DFT results

Q: What does HSE06 on r2SCAN geometries give for an O atom (bonded to 3 Ga; 2.82 Å from the defect) at an O vacancy holding one H (charge -1; as H on metal; the missing O was bonded to 3 In and 1 Ga; nearest metals Ga at 1.9 Å, In at 2.6 Å, In at 2.7 Å, In at 3.1 Å and Ga at 3.2 Å) in InGaZnO<sub>4</sub> in a low-density amorphous state at 5.53 g/cm³ (remark: such values missed their lab check; a learned potential made the glass; metals trap two of the electrons, and in HSE06 such forms are almost never as stable as charge +1; includes a lasting rearrangement of the glass)?
A: The quadrupole coupling C_Q of ¹⁷O is 6.00 MHz.

Task: estimate the HSE06 ΔSCF on r2SCAN+rVV10 geometries result for a C atom (in C8H19MoN2O; bonded to 3 H and C; one of 6 alike) of the adsorbed product of the step O-Mo(NtBu)2(NMe2)* + H2O → O-Mo(NtBu)2(OH)* + HNMe2 (earlier: Mo(NtBu)2(NMe2)2 binds at O-H and loses NMe2 as HNMe2) on α-cristobalite SiO2(101) with 4.9 single silanols per nm² (coverage 0.61 per nm²) (remark: its lab check passed, but had no case like this; the product may have lower forms).
Answer: core-level C 1s binding energy (from the vacuum level of the adsorbate-free surface, calibrated to one measured line) 290.16 eV